Calculated properties

Q: What does r2SCAN ΔSCF on r2SCAN+rVV10 geometries give for a C atom (in C2H5Al; bonded to 2 H, C and Al) of the adsorbed product of the step O-H* + O-AlEt2* → (O)2AlEt* + C2H6 (earlier: AlEt3 monomer binds at O-H and loses Et as C2H6) on hydroxylated hexagonal La₂O₃(0001) (10.0 OH/nm²) (adsorbed at an areal density of 0.83/nm²) (remark: not checked against measurements; one of several forms of this termination; the surface is metastable, as it has a lower form; the product may have lower forms)?
A: The C 1s core-level shift, initial-state term, relative to C with 2 H, C and Al neighbors in gaseous Al(C2H5)3 is -1.29 eV.

Q: What does r2SCAN ΔSCF give for C substituting for O neighboring Si substituting for Al (C_O–Si_Al) in α-aluminum(III) oxide (space group R3̄c, #167) (charge -3, atom: C with 1 Si at 1.70 Å and 3 Al at 1.88 to 1.96 Å, part of the defect) (remark: such values missed their lab check)?
A: The initial-state C 1s binding-energy shift with respect to the C_Al defect with charge +1 is -12.95 eV.

Task: estimate the r2SCAN ΔSCF on r2SCAN+rVV10 geometries result for a C atom (bonded to 3 H and C; one of 2 alike) of intact adsorbed acetylacetone (enol) on clean In₀.₅Ga₀.₅As(110) slab (adsorbed at an areal density of 0.69/nm²) (remark: not checked against measurements; the alloy is an ordered stand-in).
Answer: initial-state part of the C 1s shift (relative to C bonded to 3 H and C in gaseous Hacac, a mean over 2 such atoms) 0.99 eV

Q: What does r2SCAN ΔSCF on r2SCAN+rVV10 geometries give for a C atom (in C4H11N2Sb; bonded to 2 H and N) of the adsorbed product of the step O-Sb(NMe2)2* + H → O-Sb(NMe2)(NMeCH2)* + H2 (earlier: Sb(NMe2)3 binds at O-H and loses NMe2 as HNMe2) on α-cristobalite SiO₂(101) with 4.9 Q³ silanols/nm² (adsorbed at an areal density of 0.61/nm²) (remark: not checked against measurements; the product may have lower forms; about the mean of a spin-split line)?
A: The initial-state part of the C 1s shift (relative to C bonded to 3 H and N in gaseous Sb(NMe2)3) is 0.68 eV.

Task: estimate the r2SCAN ΔSCF result for Be on Si's site next to Ga on Si's site in 4H-SiC (space group P63mc) (4H polytype, charge -1, on the Si site with 4 C at 1.89 to 1.90 Å, atom: C with 2 Si at 1.83 Å, 1 Be at 1.84 Å and 1 Ga at 2.06 Å, 1.8 Å from the defect) (remark: such values missed their lab check; the ground state's spin is unsure).
Answer: initial-state component of the carbon 1s XPS chemical shift, referenced to the same crystallographic site in the defect-free host -0.32 eV

Task: estimate the r2SCAN ΔSCF on r2SCAN+rVV10 geometries result for a C atom (bonded to H and 2 O) of intact adsorbed HCOOH on monoclinic HfO₂ with a fluorinated (001) face carrying bridging fluorine at an areal density of 7.6 nm⁻² (adsorbed at an areal density of 0.95/nm²) (remark: not checked against measurements; one of several forms of this termination; the surface is metastable, as it has a lower form).
Answer: initial-state contribution to the C 1s XPS shift relative to C bonded to H and 2 O in the isolated HCOOH molecule 1.29 eV

Q: What does r2SCAN ΔSCF give for C on O's site next to interstitial Li in β-Ga2O3 (space group C2/m) (charge +1, on the O site with 3 Ga at 1.84 to 1.94 Å, atom: C with 1 O at 1.60 Å and 3 Ga at 1.93 to 1.98 Å, part of the defect) (remark: such values missed their lab check)?
A: The initial-state component of the C 1s XPS chemical shift, referenced to the carbon interstitial in the +4 charge state is -6.93 eV.

Task: estimate the r2SCAN ΔSCF on r2SCAN+rVV10 geometries result for a C atom (in C4H10AlO; bonded to 3 H and C; one of 2 alike) of the adsorbed product of the step AlMe2(OiPr) → AlMe(OiPr)* + Me* on clean TiN(100) slab (adsorbed at an areal density of 0.86/nm²) (remark: not checked against measurements; the program warned about the relaxation's electronic state; the product may have lower forms).
Answer: initial-state part of the C 1s shift (relative to C bonded to 3 H and C in gaseous AlMe2(OiPr), after adding the adsorbate-free surface's work function) 0.26 eV

Task: estimate the r2SCAN ΔSCF on r2SCAN+rVV10 geometries result for a C atom (in C2F3O2; bonded to 2 O and C) of reacted CF3COOH (split into C2F3O2 (on Cu) and H (on O)) on clean Cu₂O(111) slab (adsorbed at an areal density of 0.81/nm²) (remark: not checked against measurements; another termination may be more stable; the surface is metastable, as it has a lower form; includes a rearrangement of the slab; other products may be lower).
Answer: initial-state contribution to the C 1s core-level shift relative to C bonded to 2 O and C in gas-phase CF₃COOH -0.47 eV

Task: estimate the r2SCAN ΔSCF on r2SCAN+rVV10 geometries result for a C atom (in C2F3O2; bonded to 3 F and C) of the adsorbed product of the step OH* + CF3COOH → O2CCF3* + H2O on (111) facet of Y₂O₃ in the bixbyite structure, hydroxylated to 3.1 bridging OH per nm² (adsorbed at an areal density of 0.52/nm²) (remark: not checked against measurements; the product may have lower forms).
Answer: initial-state contribution to the C 1s core-level shift relative to C bonded to 3 F and C in gas-phase CF₃COOH -0.55 eV

Task: estimate the r2SCAN ΔSCF on r2SCAN+rVV10 geometries result for a C atom (bonded to H and 2 C) of intact adsorbed RuCp2 on pristine β-Si₃N₄(0001) (adsorbed at an areal density of 0.67/nm²) (remark: not checked against measurements; the surface is metastable, as it has a lower form; partly dissociated, with a bond stretched by over 18%).
Answer: initial-state part of the C 1s shift (relative to C bonded to H, 2 C and Ru in gaseous RuCp2) 1.85 eV

Task: estimate the PBEsol ΔSCF on HSE06 geometries result for a C atom (bonded to 3 Si at 1.77 to 1.78 Å; 2.1 Å from the defect's centre; 5.7 Å into the 4H-SiC from the interface at the C face (000-1) of 4H-SiC) (the higher in binding energy of 2 such) at a Si vacancy (charge -3; spin moment 1 μB; 6.4 Å into the 4H-SiC from the interface at the C face (000-1) of 4H-SiC) in a stack of SiO₂/4H-SiC stack with (0001) and (000-1) interfaces (remark: atoms' shifts narrowly missed their lab check; one small model of the interface).
Answer: contribution of initial-state effects to the carbon 1s XPS shift compared with the same atom without the defect -2.43 eV and contribution of final-state screening to the carbon 1s XPS shift compared with the same atom without the defect -0.40 eV

Task: estimate the r2SCAN ΔSCF on r2SCAN+rVV10 geometries result for a C atom (in C6H18N3Si; bonded to 3 H and N; 5.1 Å above the adsorbate-free surface's top heavy atom; one of 5 alike) of reacted SiH(NMe2)3 (split into C6H18N3Si (on Ta) and H (on Ta)) on bare Ta(110) (coverage 0.81 per nm²) (remark: not checked against measurements; other products may be lower).
Answer: initial-state part of the C 1s shift (relative to C bonded to 3 H and N in gaseous SiH(NMe2)3, after adding the adsorbate-free surface's work function) 1.64 eV